Measurements on unstrained Se (α, blue, hexagonal, P3121) find a density of 4.79 g/cm³ (293 K). selenium (Se) (space group C2221) (uniaxial strain ε = -0.5% along [100]) was studied in rev-vdW-DF2, where its cell parameter a equals 5.357 Å, its unit-cell parameter b equals 8.963 Å, its lattice constant c equals 4.678 Å, its ρ_calc equals 4.670 g/cm^3, its mean distance to the closest neighbouring atom equals 2.309 Å and its min. Se–1NN distance equals 2.309 Å.